DFT results

Se substituting for S (site 1 of 2) in AsS (P212121) (1 in 16) was studied in rVV10, where its substitutional energy equals 0.29 eV.

Cl substituting for Se (site 3 of 4) in MgPb2Se3 (P-3m1) (1 in 18) was studied in r2SCAN, where its substitutional energy equals -0.18 eV.

An Ag dopant on an Ir site in Co6IrTi (P4/mmm) (sublattice concentration 1/4) was studied in PET-OMat-S (machine-learned potential), where its substitutional energy equals 1.32 eV.

Within LDA, a Rh dopant on a Co site in CoZr4P (P4/mcc) (sublattice concentration 1/4) (remark: doubtful: it includes the strain energy of another functional's geometry) is found to have a substitutional energy of -0.80 eV.

An As dopant on a Se site in ordered CaSe0.25Te0.75 (Cmmm) (sublattice concentration 1/4) was studied in r2SCAN, where its substitutional energy equals 2.92 eV.

Zn substituting for Ga (site 4 of 5) in InGa5PAs5 (Pm) (1 in 10) was studied in r2SCAN, where its substitutional energy equals 0.80 eV.

As substituting for S (next to 1 Cu and 3 Sc) in YSc4CuS8 (R3m) (1 in 16) was studied in MACE-MPA-0 (machine-learned potential), where its substitutional energy equals 2.07 eV.

A Ga dopant on an In site (site 2 of 2) in ordered In0.75Al0.25Sb (I-42m) (sublattice concentration 1/12) was studied in r2SCAN+D3(BJ)-ATM, where its substitutional energy equals 0.07 eV.

A Se dopant on a Te site in Sc3As2Te (P63/mmc) (sublattice concentration 1/8) was studied in LDA (remark: doubtful: it includes the strain energy of another functional's geometry), where its substitutional energy equals -0.70 eV.

An In dopant on a Ge site in GeS2 (I-42d) (sublattice concentration 1/16) was studied in SevenNet-0 (machine-learned potential), where its substitutional energy equals 0.28 eV.

Br substituting for B (next to 2 C) in B13C2 (R-3m) (1 in 26) was studied in r2SCAN, where its substitutional energy equals 5.76 eV.

Within PBEsol, Al substituting for B (site 1 of 3) in NbW2MoB4 (Amm2) (1 in 12) is found to have a substitutional energy of 3.12 eV.

Within PBEsol, Ni substituting for Fe in Nb2FeB2 (P4/mbm) (1 in 6) is found to have a substitutional energy of 0.13 eV.

An Au dopant on an Ag site in AgKF6 (R-3m) (sublattice concentration 1/4) was studied in PBEsol, where its substitutional energy equals -1.39 eV.

Within PBEsol, Co substituting for Fe in Fe2TlSe2 (I4/mmm) (1 in 10) is found to have a substitutional energy of 0.18 eV.

Au substituting for Ag (3-fold site) in Ag3SiF7 (Cm) (1 in 9) was studied in LDA (remark: doubtful: it includes the strain energy of another functional's geometry), where its substitutional energy equals 1.26 eV.